First-principles data

1. Y5TiN6(010) surface in C2/m, 10.1 Å film: PBEsol surface energy per unit area 1.97 J/m^2
2. La3Pd5Si in C2/m, platinum replacing palladium (12-fold site), 1 in 20: r2SCAN density of states within about 0.4 eV of the Fermi energy 0.481 states/eV per atom
3. FeZn2(001) surface in Cmcm, 10.5 Å film: HSE06 vacuum work function 4.56 eV
4. Ca3Mg2Au3 in P6_3/mcm, neutral gold antisite on the magnesium site, 32-atom cell, from the pure elements: PBEsol defect formation enthalpy ΔH_f -0.20 eV